## Ta₂AlC MAX phase (P6₃/mmc, No. 194), (101̄0)-plane biaxial strain: -1.2%
PET-OMAD-S (machine-learned potential) results
strain energy: 5.046 meV/atom
mean in-plane stress (negative in compression): -4.827 GPa

## hexagonal LiO (P6₃/mmc, No. 194), [112̄0] axis strained by -1.5%, remaining dimensions unchanged
DFT (r2SCAN) results
strain energy: 1.443 meV/atom
tension-positive uniaxial stress: -2.878 GPa

## BaS₃ (Aea2, No. 41), [010] axis strained uniaxially by -2.4%
DFT (r2SCAN) results
strain energy: 1.272 meV/atom
tension-positive uniaxial stress: -0.533 GPa

## Sc₂InAlN₄ (R3m, No. 160), (0001)-plane biaxial strain: +1.5%
PET-OMAD-S (machine-learned potential) results
strain energy: 6.640 meV/atom
mean in-plane stress (negative in compression): 6.499 GPa